DFT results

The aluminum vacancy (V_Al) in theta-Al2O3 (charge -1, spin 1, on the Al site with 4 O at a mean 1.77 Å, about C2h symmetry, nucleus: Al with 4 O at 1.73 to 1.80 Å, 3.2 Å from the atom with the most spin, mean of 2 alike) was studied in PBEsol on HSE06 geometries (remark: the sign means little, as η is near 1), where its quadrupole coupling constant CQ(²⁷Al) equals -5.00 MHz. A nitrogen antisite on the aluminum site (N_Al) in wurtzite AlN [P6_3mc, hexagonal] (charge -3, spin 1/2, about C1 symmetry, nucleus: Al with 4 N at 1.79 to 1.89 Å, 1.79 Å from the atom with the most spin) was studied in DD-PBE0 on HSE06 geometries, where its quadrupole coupling constant CQ(²⁷Al) equals 7.86 MHz and its Voronoi spin population of the atom equals 0.026 electrons. The aluminum–vacancy complex (Al_Si–V_N) in sinoite (Si2N2O) (charge +1, spin 1/2, about C1 symmetry, nucleus: Al with 1 O at 1.67 Å and 2 N at 1.78 Å, part of the defect, 3.67 Å from the atom with the most spin) was studied in HSE (remark: this charge is never the stable one; not fully relaxed), where its quadrupole coupling constant CQ(²⁷Al) equals 30.6 MHz, its η equals 0.05, its Voronoi spin population of the atom equals 0.016 electrons and its integrated d spin density inside the atomic PAW sphere equals 0.001 electrons. Within HSE, the aluminum–fluorine complex (Al_Si–F_i) in low quartz (SiO2) (charge +1, spin 1/2, about C1 symmetry, nucleus: Al with 4 O at 1.66 to 1.86 Å, part of the defect, 1.74 Å from the atom with the most spin) (remark: a lower, rearranged state exists; HSE06, which gave the structure, may spread the hole too far) is found to have a quadrupole coupling constant CQ(²⁷Al) of -18.7 MHz, a η of 0.69, a Voronoi spin population of the atom of -0.014 electrons, an integrated s spin density inside the atomic PAW sphere of -0.004 electrons, a p-orbital spin population in the atom's PAW sphere of -0.009 electrons and an integrated d spin density inside the atomic PAW sphere of -0.001 electrons. Within r²SCAN on HSE06 geometries, the aluminum–nickel complex (Al_Si–Ni_i) in Si-I (charge 0, spin 1/2, about Cs symmetry, nucleus: Al with 1 Ni at 2.36 Å and 4 Si at 2.39 to 2.56 Å, part of the defect, 2.36 Å from the atom with the most spin) is found to have a quadrupole coupling constant CQ(²⁷Al) of 12.8 MHz and a Voronoi spin population of the atom of 0.103 electrons. The aluminum–vacancy complex (Al_Ti–V_O) in rutile TiO2 (charge 0, spin 1/2, about C1 symmetry, nucleus: Al with 5 O at 1.76 to 1.95 Å, part of the defect, 2.87 Å from the atom with the most spin) was studied in PBEsol on HSE06 geometries, where its quadrupole coupling constant CQ(²⁷Al) equals -8.99 MHz and its Voronoi spin population of the atom equals 0.002 electrons.